First-principles data

With mBEEF, we obtain for a Pd2LaGeSb(110) slab (P4/nmm) (thickness t = 4.5 Å) a vacuum work function of 4.33 eV.
With PBEsol+DMFT, we obtain for a Pd2Pt3Fe4(001) slab (C2/m) (thickness t = 7.7 Å) a calculated VBM–CBM gap of 0.00 eV.
Calculations on a Rh2BaSb(11-20) slab (R-3m) (thickness t = 9.0 Å) with v2-sregTM yield a vacuum work function of 3.39 eV.
With HSE, we obtain for Co substituting for Mn in Li2MnBr5 (Cm) (1 in 4) a calculated largest gap near E_F of 1.312 eV, a calculated E_LUMO − E_HOMO of 1.312 eV, a total magnetic moment per cell of 2 μ_B and a maximum spin magnetic moment on a single atom of 4.015 μ_B.
With MACE-MPA-0 (machine-learned potential), we obtain for Bi4Y3La5As2Te2 (Cm) an enthalpy of formation of -1.27 eV/atom.
With r²SCAN, we obtain for a neutral H interstitial in Ba2Pt6SnGe (C2/m) (30-atom cell) a DOS within ~0.4 eV of E_F of 0.325 states/eV per atom.
Calculations on a neutral missing Sb atom (v_Sb) (site 2 of 3) in AlGa3AsSb3 (P1) (32-atom supercell, referenced to the pure elements) with DFT-LDA (remark: doubtful: it includes the strain energy of another functional's geometry) yield a formation energy of 3.24 eV.
With r2SCAN-L, we obtain for an Au3Pd2La3(110) slab (Cmcm) (thickness t = 7.7 Å) (remark: doubtful: it includes the strain energy of another functional's geometry) a surface energy of 1.06 J m-2.